Computed values

Calculations on B2NP (P3m1) with PBE+D3(BJ) yield a near-Fermi-level density of states (DOS, window half-width ≈ 0.2 eV) of 0.145 states/eV per atom.

With revPBE, we obtain for Ba2MnNiO6 (P4/mmm) (+1% uniaxial strain along [110], other dimensions held) a near-Fermi-level density of states (DOS, window half-width ≈ 0.2 eV) of 1.000 states/eV per atom, a spin polarization around the Fermi energy of -1.87 % and a largest local magnetic moment (spin contribution) of 2.469 μB.

Calculations on Ge9C (No. 8) (+3% biaxial strain in the (010) plane) with GGA-PBEsol yield a near-Fermi-level density of states (DOS, window half-width ≈ 0.2 eV) of 0.075 states/eV per atom and a mean in-plane stress (negative in compression) of 4.814 GPa.

With LDA, we obtain for intermetallic Al2PdAu (No. 225) (on the lattice of Li2PdAu) a near-Fermi-level density of states (DOS, window half-width ≈ 0.2 eV) of 0.191 states/eV per atom, a Voigt–Reuss–Hill shear modulus of 68.52 GPa, an isotropic Young's modulus in the Voigt–Reuss–Hill (VRH) scheme of 190.9 GPa, a C11 of 333.5 GPa, a C12 of 278.5 GPa and a C44 of 124.1 GPa.